Calculated properties

| crystal | space group | system | functional | ionization potential [eV] | measured |
|---|---|---|---|---|---|
| copper magnesium tin selenide(110) surface | #82 | top layer Se, then CuSn, from the bulk band edges | r2SCAN meta-GGA | 5.24 | - |
| C₅H₁₀N₇NaO₂(010) surface | #2 | top layer H (out of CH), then CN, H, half a plane of N, C, CH, H, N, H, C, C (out of CH) and H, from the bulk band edges | r2SCAN+rVV10 | 6.68 | - |
| CdBaSbF(102) surface | #129 | top layer CdF, then Sb, from the bulk band edges | r2SCAN+rVV10 | 3.64 | - |
| stibivanite-2O (VSb₂O₅) | - | (011) surface plane, top layer O, then Sb, O and VO, from the bulk band edges | HSE06 hybrid DFT | 6.44 | - |
| InBiO₄(010) surface | #13 | top layer 2 O, then In, from the bulk band edges | r2SCAN meta-GGA | 7.71 | - |
| kesterite Ag2ZnGeS4 | I-4 | (110) surface, ending in half a plane of AgZn over S, from the bulk band edges | HSE06 hybrid DFT | 6.38 | - |
| calcium titanium trioxide(110) surface | #63 | top layer 2 O, then O and Ca, from the bulk band edges | HSE06 hybrid DFT | 7.15 | - |
| MgHgZn2S4 | I-42m | (110) surface, ending in Zn2S2 over MgHgS2, from the bulk band edges | HSE06 hybrid DFT | 6.84 | - |
| gallium monophosphide(100) surface | - | top layer half a plane of Ga, then P, from the bulk band edges | r2SCAN meta-GGA | 5.06 | ionisation energy = 5.65 eV ((100) face, cleaned and annealed surface, UV photoemission) |
| NiBiTeO₆(101̄2) surface | #163 | top layer 2 O, then 2 O and NiTe, from the bulk band edges | HSE06 hybrid DFT | 7.48 | - |
| PtGeSeS₂(001) surface | #12 | top layer S, then Ge, from the bulk band edges | HSE06 hybrid DFT | 6.28 | - |
| ZnBeSi₂As₄(101) surface | #82 | top layer half a plane of As, then Zn, from the bulk band edges | HSE06 hybrid DFT | 4.92 | - |
| sillenite-type TiBi₁₂O₂₀(100) surface | - | top layer 2 O, then Bi₂O₂, from the bulk band edges | HSE06 hybrid DFT | 6.37 | - |
| V₃AlO₉(101̄) surface | #15 | top layer O, then O, from the bulk band edges | r2SCAN meta-GGA | 9.27 | - |
| MgZrNi2Bi2 | I-42d | (101) surface, ending in MgBi over Ni, from the bulk band edges | HSE06 hybrid DFT | 3.94 | - |
| Ca3Al3SbSi2O14 | P321 | (10-10) surface, ending in O over Ca, from the bulk band edges | HSE06 hybrid DFT | 8.86 | - |
| ScCuBaS₃(011) surface | #63 | top layer Cu, then 2 S, from the bulk band edges | r2SCAN meta-GGA | 5.12 | - |
| W₂MnSe₂S₄(100) surface | #7 | top layer S, then W, S and S, from the bulk band edges | r2SCAN+rVV10 | 4.89 | - |
| SrBiTaO6 | P-31c | (0001) surface, ending in half a plane of Sr over 3 O, from the bulk band edges | HSE06 hybrid DFT | 6.41 | - |
| GeV₂O₄F₂(010) surface | #62 | top layer F, then VO, from the bulk band edges | r2SCAN+U | 7.02 | - |
| SnCa₂O₂S₂(111) surface | #12 | top layer O, then S, from the bulk band edges | r2SCAN meta-GGA | 5.42 | - |
| Cs4TlSbCl12 | I41/amd | (101) surface, ending in Cl (out of SbCl3) over half a plane of Cl, 2 Cs, TlCl3 (out of TlCl4) and Cs2Cl2, from the bulk band edges | r2SCAN+rVV10 | 6.84 | - |
| Zn₂OSe(102) surface | #122 | top layer Zn, then Zn₂O₂Se₂, from the bulk band edges | HSE06 hybrid DFT | 6.32 | - |
| C₂₀H₁₂Cd₃N₁₄S₆(111̄) surface | #2 | top layer S, then S and HS, from the bulk band edges | HSE06 hybrid DFT | 6.86 | - |